First-principles data

Calculations on the point defect Br_{Se} (site 3 of 5) in ordered HfSnS1.5Se2.5 [#156] (1 in 15) with LDA (remark: doubtful) yield a total magnetization of the cell of 0.408 μB and a largest single-site spin moment (m_max) of 0.071 μB.
With r²SCAN, we obtain for the point defect Ag_{Li} (site 1 of 3) in Li3NpO4 [#69] (1 in 12) a total magnetization of the cell of 8 μB and a largest single-site spin moment (m_max) of 1.824 μB.
Calculations on the point defect N_{O} (next to 2 Te) in CaTeO4 [#60] (1 in 32) with r²SCAN yield a total magnetization of the cell of 1 μB and a largest single-site spin moment (m_max) of 0.739 μB.
Calculations on the point defect Na_{Ta} in Ta2O5 [#65] (1 in 8) with r2SCAN+D3(BJ) (remark: doubtful) yield a total magnetization of the cell of 4 μB.